First-principles data

At the HSE06 on r2SCAN geometries level, an In atom (bonded to 6 O; 3.72 Å from the defect) at interstitial H (charge -1; as a hydroxyl; nearest metals Zn at 2.5 Å, Zn at 2.6 Å, Zn at 2.6 Å, Ga at 2.7 Å and In at 2.7 Å) in amorphous In-Ga-Zn-O (In:Ga:Zn = 2:1:3) (remark: such values missed their lab check, which had only other elements; a learned potential made the glass; it may ionize in a larger cell; metals trap two of the electrons, and in HSE06 such forms are almost never as stable as charge +1) shows a ¹¹⁵In nuclear quadrupole coupling constant (C_Q) of -221 MHz.
According to HSE06 on r2SCAN geometries, an In atom (bonded to 6 O; 3.94 Å from the defect) at an O vacancy holding one H (charge -1; as H on metal; the missing O was bonded to 4 Zn; nearest metals Zn at 1.8 Å, Zn at 1.9 Å, Zn at 2.1 Å, Zn at 2.1 Å and Ga at 3.5 Å) in amorphous In-Ga-Zn oxide (In:Ga:Zn = 5:1:6) (remark: such values missed their lab check, which had only other elements; a learned potential made the glass; it may ionize in a larger cell; metals trap two of the electrons, and in HSE06 such forms are almost never as stable as charge +1) has a ¹¹⁵In nuclear quadrupole coupling constant (C_Q) of 153 MHz.
According to r²SCAN, an In atom (bonded to 6 O; 2.94 Å from the defect) at an O vacancy (charge 0; the missing O was bonded to 1 In and 2 Ga; nearest metals Ga at 1.5 Å, Ga at 1.8 Å, In at 2.9 Å, In at 2.9 Å and Zn at 3.2 Å) in amorphous In-Ga-Zn-O (In:Ga:Zn = 1:2:1) (remark: such values missed their lab check, which had only other elements; a learned potential made the glass) has a ¹¹⁵In nuclear quadrupole coupling constant (C_Q) of 204 MHz and a quadrupole asymmetry parameter η of 0.78.
At the LAK on r2SCAN geometries level, an In atom (bonded to 6 O at 2.09 to 2.40 Å) in amorphous In-Ga-Zn-O (In:Ga:Zn = 3:1:1) (defect-free, quenched sample 6) (remark: such values missed their lab check, which had only other elements; a learned potential made the glass) shows a ¹¹⁵In nuclear quadrupole coupling constant (C_Q) of -162 MHz.
According to r²SCAN, an In atom (bonded to 6 O; 3.48 Å from the defect) at an O vacancy holding two H (charge 0; as two H on metals; the missing O was bonded to 1 In and 2 Ga; nearest metals Ga at 2.0 Å, In at 2.1 Å, Ga at 2.5 Å, In at 3.0 Å and Ga at 3.4 Å) in amorphous In-Ga-Zn-O (In:Ga:Zn = 2:3:1) (remark: such values missed their lab check, which had only other elements; a learned potential made the glass; the sign means little, as η is near 1) has a ¹¹⁵In nuclear quadrupole coupling constant (C_Q) of 203 MHz and a quadrupole asymmetry parameter η of 0.98.
At the HSE06 on r2SCAN geometries level, an In atom (bonded to 5 O and 1 H; to 6 O without the defect; 2.00 Å from the defect) at an O vacancy with one H 2.7 Å away (charge -1; as H on metal; the missing O was bonded to 1 In and 2 Ga; the metals nearest to the vacant site are Ga at 0.8 Å, In at 2.3 Å, Ga at 2.8 Å, Ga at 3.2 Å and Ga at 3.5 Å) in amorphous In-Ga oxide (In:Ga = 1:2) (remark: such values missed their lab check, which had only other elements; a learned potential made the glass; metals trap two of the electrons, and in HSE06 such forms are almost never as stable as charge +1; the sign means little, as η is near 1) shows a ¹¹⁵In nuclear quadrupole coupling constant (C_Q) of -121 MHz.
According to HSE06 on r2SCAN geometries, an In atom (bonded to 5 O; 2.59 Å from the defect) at interstitial H (charge -1; as a hydroxyl; nearest metals Zn at 2.3 Å, Zn at 2.3 Å, Zn at 2.5 Å, Zn at 2.5 Å and In at 2.6 Å) in amorphous ternary oxide containing indium and zinc in a mole ratio of 1 to 5 (remark: such values missed their lab check, which had only other elements; a learned potential made the glass; it may ionize in a larger cell; metals trap two of the electrons, and in HSE06 such forms are almost never as stable as charge +1) has a ¹¹⁵In nuclear quadrupole coupling constant (C_Q) of -295 MHz.
At the LAK on r2SCAN geometries level, an In atom (bonded to 6 O at 2.13 to 2.37 Å) in amorphous In-Ga-Zn-O (In:Ga:Zn = 5:1:3) (defect-free, quenched sample 6) (remark: such values missed their lab check, which had only other elements; a learned potential made the glass; the sign means little, as η is near 1) shows a ¹¹⁵In nuclear quadrupole coupling constant (C_Q) of 97 MHz.